{"formula": "sixth transition state in the aqueous cleavage of the Ge-N bond of GeF3-NHGe(OH)3 (a cluster model of the oxidised surface of a nitride of Ge) by HF2⁻", "case": "3 further explicit waters, etchant at 1 mol/L, associative path; at this point: Ge-N breaks and H transfer", "xc": "ωB97M-V/SMD//B3LYP-D4", "net atomic charge of the germanium centre from intrinsic atomic orbitals [e]": 1.91, "leaving N atom charge (IAO) [e]": -0.98}
{"formula": "Ge(OH)3-SiH3 + H2O + NH3 (aq), TS3 of Ge-Si hydrolysis, SiGe cluster model", "case": "3 further explicit waters, etchant at 1 mol/L, associative path; at this point: H transfer", "xc": "ωB97M-V/SMD//B3LYP-D4", "net atomic charge of the germanium centre from intrinsic atomic orbitals [e]": 1.75, "leaving Si atom charge (IAO) [e]": -0.05}
{"formula": "third transition state in the aqueous cleavage of the Ge-H bond of GeH2(GeH3)-H (a cluster model of germanium) by NH2O⁻", "case": "3 further explicit waters, etchant at 1 mol/L, associative path; at this point: H transfer", "xc": "ωB97M-V/SMD//B3LYP-D4", "net atomic charge of the germanium centre from intrinsic atomic orbitals [e]": 0.68, "leaving H atom charge (IAO) [e]": -0.46}
{"formula": "the fourth intermediate in the aqueous cleavage of the Ge-Ge bond of Ge(OH)3-GeH3 (a cluster model of germanium) by water (helped by H3PO4)", "case": "3 further explicit waters, etchant at 1 mol/L, associative path; at this point: with the bond broken and a new group on the center", "xc": "ωB97M-V/SMD//B3LYP-D4", "net atomic charge of the germanium centre from intrinsic atomic orbitals [e]": 1.80, "leaving Ge atom charge (IAO) [e]": -0.30}